monoclinic Ni3Pt2Co2 (space group Cm, monoclinic) was studied in DFT-PBEsol, where its net magnetization equals 0.9 μB/atom. La2Ni4CoSi3 (space group P-4m2) was studied in DFT-PBEsol, where its net magnetization equals 0.2 μB/atom. MnZn6Ga6 (space group C2/m) was studied in TPSS, where its net magnetization equals 0.2 μB/atom. Within DFT-PBEsol, FeSb2O6 (space group P42/mnm) is found to have a net magnetization of 0.5 μB/atom.